## OH-terminated α-quartz SiO2(0001) with 9.7 OH nm⁻² as geminal silanols, surface O atom (bonded to H and Si, and to Ga of the adsorbate; donating an H bond to O; 0.1 Å below the adsorbate-free surface's top heavy atom) beside intact adsorbed GaCl3, surface coverage 0.70 nm⁻²
HSE06 ΔSCF on r2SCAN+rVV10 geometries results
remark: its lab check passed, but had no case like this
O 1s core-level binding energy (CLBE, from the surface's pre-adsorption vacuum level, aligned to one measured peak): 538.97 eV
O 1s binding energy shift relative to the substrate peak: 0.99 eV